Computed values

Compound, Symmetry, Theory, Result
Ba3ScSn2O9, No. 164, r²SCAN, "normalized volume derivative of the magnetic moment, (V/M)(dM/dV) 0.31; bulk modulus −V(∂P/∂V) 146 GPa"
Na3Cd3OsO8, No. 166, r²SCAN, volume magnetization μ0M 0.057 T; electron spin polarisation at εF 100 %
Ba6SrCa8, R-3, r²SCAN, distance between nearest calcium atoms 3.73 Å; distance between nearest barium atoms 3.97 Å; distance between the nearest barium and strontium atoms 4.12 Å
Ba5Nb3O3F20, P63/m, r²SCAN, calculated Eg (direct) 1.38 eV
Ca5Pt3, I4/mcm, r²SCAN, calculated fundamental gap including spin–orbit effects 0.00 eV
Rh3Zn7, C2/m, r²SCAN, resistivity–mean free path product along the worst axis 22.7 ×10⁻¹⁶ Ω m²
K5LiBr6, No. 12, r2SCAN+rVV10, distance between the nearest lithium and bromine atoms 2.94 Å; distance between the nearest potassium and bromine atoms 3.19 Å
Sr3Ni2Ir7, No. 166, r²SCAN, electric field gradient Vzz at Ni -1.82 ×10²¹ V/m²; asymmetry parameter of the electric field gradient at Ni 0.00; magnitude of CQ(Ni) 7.12 MHz; highest ν_NQR(Ni) 3.56 MHz
CoRh5Al6, No. 71, r²SCAN, electric field gradient Vzz at Co -0.79 ×10²¹ V/m²; asymmetry parameter of the electric field gradient at Co 0.61; magnitude of CQ(Co) 8.06 MHz; highest ν_NQR(Co) 1.66 MHz
Hf2Co2Ag, No. 127, r²SCAN, enthalpy of formation -0.2 eV atom⁻¹
Zr3InN, No. 63, r²SCAN, real part of the dielectric constant at a wavelength of 633 nm 3.2; imaginary permittivity ε″ at 633 nm 18
InCrF5, No. 71, r2SCAN+U, volume per atom 15 Å^3/atom
TlNpCl5, No. 15, r2SCAN+rVV10 shifted to the HSE06 gap, "E_onset (direct absorption, α = 1/μm) 3.98 eV; calculated energy difference ΔE (absorption onset minus band gap) 0.89 eV; E_onset (direct absorption, α = 10/μm) 4.53 eV; α_direct at λ = 589 nm 0.00 per μm; ideal solar cell efficiency η (thickness L = 0.5 μm, direct absorption) 0.9 %"
Cu3Ni4NbO12, No. 204, r2SCAN+U, imaginary dielectric function ε2 (interband only) at 3 eV 7.9; imaginary dielectric function ε2 (interband only) at 5 eV 7.7
Fr2Se2, Immm, r2SCAN+rVV10, electron effective mass along [010] 0.52 m_0; effective mass of electrons along the crystallographic c axis 0.62 m_0; me* along a 0.70 m_0
Sr2ZnSbAs, No. 11, r2SCAN+rVV10, energy separation between the two highest valence bands 0.50 eV
C4H16ClI5N8S4, No. 14, r2SCAN+rVV10, ⟨V_Bader⟩(C) 6.4 Å3; ⟨V_Bader⟩(H) 3.0 Å3; ⟨V_Bader⟩(N) 16.9 Å3; ⟨V_Bader⟩(S) 25.0 Å3; ⟨V_Bader⟩(I) 51.0 Å3; ⟨V_Bader⟩(Cl) 31.8 Å3
HfV3O9, No. 9, r2SCAN+U, C46 0.7 GPa
Na2AgMnBr6, P1, r²SCAN, average spin moment per Mn atom including induced moments 3.99 μB
ScCo2As2, No. 129, r²SCAN, electric field gradient Vzz at Sc -0.01 ×10²¹ V/m²
C16H10HgN4S4, No. 5, r2SCAN+rVV10 shifted to the HSE06 gap, "refractive index at 589 nm for light polarized almost perpendicular to the bc plane 1.93; RI at 589 nm (along b) 1.96; refractive index (589 nm, 5° from c) 2.34"
Er2Ru3Ge5, No. 72, r²SCAN, distance between the nearest ruthenium and germanium atoms 2.39 Å; distance between the nearest erbium and germanium atoms 2.97 Å
Zr4Rh7Si6, No. 229, r²SCAN, position of the reflectivity dip 570 nm; reflectivity at the dip wavelength 48 %
Ag2SeF6, No. 136, r2SCAN + spin-orbit coupling, spin splitting ΔEVB 0.00 meV; spin-splitting parameter α of the valence band 0.00 eV Å; CB spin splitting 0.00 meV; spin-splitting strength α in the conduction band 0.00 eV Å